Simulation summary

Calculations on an O atom (bonded to 2 In and 2 Zn; 2.99 Å from the defect) at an O vacancy holding one H (charge +1; as H on metal; the missing O was bonded to 1 In, 1 Ga and 1 Zn; nearest metals Ga at 1.6 Å, Zn at 2.0 Å, In at 2.4 Å, Zn at 3.5 Å and Zn at 3.7 Å) in amorphous In-Ga-Zn oxide (In:Ga:Zn = 2:1:2) with HSE06 on r²SCAN geometries (remark: such values missed their lab check; a learned potential made the glass) yield a C_Q (e²qQ/h) of ¹⁷O of -3.37 MHz.